Simulation summary

| compound | symmetry | experiment | theory | remark | result |
|---|---|---|---|---|---|
| Cl6CsHPu | P1 | - | r2SCAN+U | - | magnitude of e²qQ/h at the H site 0.101 MHz; highest ν_NQR(H) 0.077 MHz |
| CrO3 | P21/c | - | r2SCAN+rVV10 | - | band gap pressure coefficient -12.6 meV/GPa; calculated change in band gap per unit volumetric strain 0.15 eV; calculated change in the smallest direct energy gap per unit volumetric strain 0.12 eV; bulk modulus −V(∂P/∂V) 11.6 GPa |
| C6H8Cl2CuN4 | P-1 | - | r2SCAN+rVV10 | - | onset of opposite-spin states below the top of the valence band 0.11 eV; absolute difference between majority- and minority-spin CBM energies 2.87 eV |
| C24H16Cd2N14O6 | P-1 | - | r2SCAN+rVV10 | - | ΔE(VB1–VB2) 0.04 eV |
| AgUBr6 | C2 | - | r2SCAN+rVV10 | - | largest sphere-integrated spin magnetisation 1.22 μ_B |
| Fe2Mn3Si3 | P6_3/mcm | - | r2SCAN | - | C11 299 GPa; C12 143 GPa; C13 43.9 GPa; C33 390 GPa; C44 73.1 GPa |
| AlCa2Cu4Ge3 | P-4m2 | - | r2SCAN | - | plasma frequency 5.59 eV; rms band velocity at the Fermi level 7.60 ×10⁵ m/s; ρ0 × λ 12.2 ×10⁻¹⁶ Ω m²; ωp,min 5.26 eV; largest principal value of ωp 5.75 eV; resistivity–mean free path product along the best axis 11.1 ×10⁻¹⁶ Ω m² |
| Ag2Sn4Sr3 | C2/m | - | r2SCAN | - | unscreened Drude plasma energy 2.85 eV; unscreened plasma energy (minimum over polarisation directions) 2.07 eV; lowest-energy plasmon 11.26 eV; opaque-surface solar absorptance α_sol 55 %; visible light transmittance of a 10 nm film 28 %; energy width ΔE of the hyperbolic window 0.00 eV |
| Y8PdGe3Te4 | R-3m | - | r2SCAN+rVV10 | - | Ge 4p electron count per atom (filled states) 3.3; centre of gravity of the occupied Ge 4p states with respect to the Fermi energy -1.68 eV; Te 5s electron count per atom (filled states) 1.7; centre of gravity of the occupied Te 5s states with respect to the Fermi energy -12.10 eV; Te 5p electron count per atom (filled states) 4.6; centre of gravity of the occupied Te 5p states with respect to the Fermi energy -3.75 eV |
| Cl6Hg3S2Zr | P-3m1 | Cl6Hg3S2Zr (monoclinic): density 5.13 g/cm³ (X-ray density) | r2SCAN+rVV10 | - | distance to the convex hull 12 meV per atom; cohesive energy per atom 3.10 eV per atom; crystal density 4.85 g/cc; formation enthalpy with spin-orbit coupling -1.248 eV per atom |
| Au3Ba2Ge | Pmm2 | - | r2SCAN | - | Ge 4p electron count per atom (filled states) 3.6; centre of gravity of the occupied Ge 4p states with respect to the Fermi energy -2.20 eV |
| Nb5RhTi2 | Pbam | - | r2SCAN | - | reflectance at 450 nm 55 %; reflectance at 550 nm 60 %; reflectance at 633 nm 64 %; reflectance at 650 nm 65 % |
| Cu3Si2 | R-3m | - | r2SCAN | - | energy width ΔE of the hyperbolic window 0.00 eV; average interband dielectric loss factor ε″ over the 800–2500 nm band 69 |
| RuSn2Y6 | P-62m | - | r2SCAN | - | density of states at the Fermi level with spin-orbit coupling 0.47 per eV per atom |
| La4Au3Zn | Pmm2 | - | r2SCAN | metallic, and in good metals electrons carry most of the heat | Pugh ratio (K/G) 4.19; longitudinal elastic wave velocity (vl) 3.01 km/s; transverse sound velocity 1.28 km/s; average sound speed v_avg 1.45 km/s; θD 142 K; minimum lattice thermal conductivity 0.34 W/(m K) |
| PdSbZr | Pnma | - | r2SCAN | - | bulk elastic modulus 139 GPa |
| Ni9O13Zn2 | C2/m | - | r2SCAN+U | - | Fermi-level density of states 0.18 per eV per atom |
| Nb6Sn6Y | Immm | - | r2SCAN | - | plasma frequency 2.35 eV; rms band velocity at the Fermi level 4.26 ×10⁵ m/s; ρ0 × λ 40.5 ×10⁻¹⁶ Ω m²; ωp,min 2.27 eV; largest principal value of ωp 2.48 eV; resistivity–mean free path product along the best axis 34.0 ×10⁻¹⁶ Ω m² |
| Zr2TiN3 | Immm | - | r2SCAN | - | Im ε_inter at ħω = 0.5 eV 37; Im ε_inter at ħω = 0.75 eV 9.4; Im ε_inter at ħω = 1 eV 4.8; Im ε_inter at ħω = 1.25 eV 3.5; Im ε_inter at ħω = 1.5 eV 2.9; Im ε_inter at ħω = 2 eV 2.4 |
| C3H3BrN2 | P21/c | - | r2SCAN with spin–orbit coupling | - | spin-splitting energy ΔE (VB) 0.00 meV; valence-band spin-splitting constant 0.00 eV Å; magnitude of the conduction-band spin splitting 0.00 meV; spin-splitting coefficient αCB 0.00 eV Å |
| AuLaPdSn | P-3m1 | - | r2SCAN | - | heat of formation -0.82 eV per atom |
| Sr2Ti2As2OF2 | I4/mmm | - | r2SCAN | - | Pugh ratio (K/G) 1.66; longitudinal elastic wave velocity (vl) 5.44 km/s; transverse sound velocity 3.14 km/s; average sound speed v_avg 3.49 km/s; θD 398 K; minimum lattice thermal conductivity 0.96 W/(m K) |
| Cu3La4Ru | P4/mmm | - | r2SCAN | - | heat of formation -0.12 eV per atom |
| CrRhBr6 | C2 | - | r2SCAN+U+rVV10 shifted to the HSE06 gap | - | static refractive index n(0) 2.32; high-frequency dielectric constant ε∞ 5.37; optical constant n at 589 nm 2.50; long-wavelength refractive-index anisotropy 0.136; refractive-index anisotropy at 589 nm 0.186; Abbe's number 7.7 |
| CrFe4Pd | F-43m | - | r2SCAN | - | plasma frequency 4.06 eV; rms band velocity at the Fermi level 4.00 ×10⁵ m/s; ρ0 × λ 14.4 ×10⁻¹⁶ Ω m²; transport spin polarization 26 % |
| CeRb2S4Th | P2/m | - | r2SCAN+rVV10 | - | Ce-site μ_spin magnitude (incl. SOC) 1.08 μ_B |
| Al2Ca2Ga | C2/m | - | r2SCAN | - | σ_abs/V for a small spherical nanoparticle in water at λ = 400–700 nm 15 μm²/μm³; σ_abs/V for a small spherical nanoparticle in water at λ = 700–1350 nm 4.9 μm²/μm³ |
| BCSc | P6_3/mmc | - | r2SCAN | - | plasma frequency 4.60 eV; rms band velocity at the Fermi level 7.83 ×10⁵ m/s; ρ0 × λ 18.6 ×10⁻¹⁶ Ω m²; ωp,min 4.58 eV; largest principal value of ωp 4.64 eV; resistivity–mean free path product along the best axis 17.0 ×10⁻¹⁶ Ω m² |
| NiPtY2 | Pmc2_1 | - | r2SCAN | - | colour parameter L* 79; CIELAB a* -1; CIELAB b* 3; CIE 1976 a,b chroma 3 |
| B4LaMo | Pbam | - | r2SCAN | - | distance to the convex hull 43 meV per atom; cohesive energy per atom 6.24 eV per atom; crystal density 6.64 g/cc |
| C16H24N2NiO10S2 | P-1 | - | r2SCAN+rVV10 | - | heat of formation -0.43 eV per atom |
| CeGeS4Tl2 | P2/m | - | r2SCAN+rVV10 | - | distance to the convex hull 107 meV per atom; cohesive energy per atom 4.15 eV per atom; crystal density 6.14 g/cc; formation enthalpy with spin-orbit coupling -0.941 eV per atom |